DFT (PBEsol) gives ordered Sc<sub>0.5</sub>In<sub>0.5</sub>N (space group P4/mmm, #123) (-1.5% strain along the [100] axis, no transverse cell relaxation) a lowest optical phonon at the zone centre (negative if imaginary) of 152.7 cm⁻¹.
PET-OMat-S (machine-learned potential) predicts that SrFeSO<sub>2</sub> (space group P4/mmm, #123) has a lowest optical phonon at the zone centre (negative if imaginary) of -120.4 cm⁻¹.
PBEsol+D3(BJ) predicts that a sheet of SnS2 (+3% biaxial strain in its plane) has a lowest optical phonon at the zone centre (negative if imaginary) of 196.2 cm⁻¹.
DFT (PBEsol) gives ordered Hf<sub>0.5</sub>Zr<sub>0.5</sub>O<sub>2</sub> (space group P-4m2, #115) a lowest optical phonon at the zone centre (negative if imaginary) of 98.33 cm⁻¹ and a mean electronic relative permittivity of 5.365.
DFT (PBE) predicts that LuSc3Ga2Al2O12 (space group R3) (+1.2% uniaxial strain along [0001]) has a lowest optical phonon at the zone centre (negative if imaginary) of 113.9 cm⁻¹.
PET-MAD-S 1.6 (machine-learned potential) gives Pb<sub>7</sub>S<sub>2</sub>Se<sub>5</sub> (space group C2/m, #12) a lowest optical phonon at the zone centre (negative if imaginary) of 30.38 cm⁻¹.
PET-OMat-S (machine-learned potential) gives Y<sub>2</sub>Pd<sub>2</sub>BiSb (space group R3m, #160) a lowest optical phonon at the zone centre (negative if imaginary) of 68.47 cm⁻¹.
SevenNet-l3i5 (machine-learned potential) predicts that NbW (space group Cmmm, #65) (same cell size and shape as VW) has a lowest optical phonon at the zone centre (negative if imaginary) of 127.7 cm⁻¹.